First-principles data

| Compound | Space group | System | Theory | ε<sub>zz</sub> (z normal to the (0001) plane) [%] |
|---|---|---|---|---|
| NbTaCN | #156 | biaxially strained by +1% in the (0001) plane | PBE | -0.524 |
| Ga5P2As2Sb | R3m | -3% biaxial strain in the (0001) plane | PBE | 1.544 |
| scandium indium nitride (Sc<sub>6</sub>InN<sub>7</sub>) | #166 | biaxially strained by +3% in the (0001) plane | PBEsol | -1.443 |
| scandium indium nitride (Sc<sub>4</sub>InN<sub>5</sub>) | #166 | biaxially strained by +0.8% in the (0001) plane | PBE | -0.368 |